Computed values

r2SCAN predicts that KHBr₂ (I4/mcm, #140) has a directional harmonic mean hole mass ⟨1/mh*⟩⁻¹ of 1.069 m_e.

HSE06 predicts that the (100) surface of AuCu2Zn (I-4m2) (3.8 Å film) has a calculated energy band gap of 0.00 eV.

PET-OMat-S (machine-learned potential) predicts that NbTi₅C₆ (C2/m, #12) has a bulk modulus of 254 GPa.

r2SCAN predicts that Ge substituting for Si (GeSi) in Hf₂CSi (P6₃/mmc, #194) (1 of 8 replaced) has an a of 3.277 Å, a unit cell dimension c of 13.33 Å, a mean dopant-site bond length (CN = 6) of 2.817 Å and a change in cell volume per atom of 0.301 %.

PET-OMat-S (machine-learned potential) gives TaIrZn₂ (I4̄m2, #119) a mean atomic volume of 15.2 Å3/atom.

HSE06 gives a neutral O-site vacancy (v_O) (site 4 of 6) in Ta₂NbVO₁₀ (Amm2, #38) (relative to the pure elements, supercell of 28 atoms) a defect formation enthalpy ΔHf of 3.83 eV.

rVV10 predicts that a nanosheet of Mg₂Ga₂S₅ (P3̄m1, #164) (2-layer slab) has an electron affinity χ of 4.60 eV.

HISS gives a (11-20) film of Ag5Al (about 9 Å thick ({110} on the underlying cubic axes), with Pd for the outermost Ag) a calculated energy band gap of 0.00 eV.

PET-OMat-S (machine-learned potential) predicts that HfPd₂Cu (P4/mmm, #123) has a bulk modulus of 152 GPa.

LDA predicts that cubic HgTe (F4̄3m, #216) has a reflectance (589 nm) of 38.47 %, a refractive index n (λ = 589 nm) of 3.089, an extinction coefficient κ (λ = 589 nm) of 1.833, a refractive index n (λ = 193 nm) of 1.182 and an extinction coefficient κ (λ = 193 nm) of 2.185. In the lab, HgTe (F-43m) shows a refractive index of 3.7.

PET-OMat-S (machine-learned potential) gives MnFe₆Pt₂Ni (P4mm, #99) a bulk modulus of 164 GPa.

LDA gives a (010)-oriented Zr₄Ta₂C₅ surface (C2/m, #12) (9.7 Å slab) a density of states N(E) averaged over approximately EF ± 0.2 eV of 0.578 states/eV per atom.